Crystal  Space group  Theory  Static dielectric constant κ  observed
BaEr2ZnO5  Pnma  HSE06+D3  17.1  static permittivity = 16.3 (ceramic, at 9.9 GHz)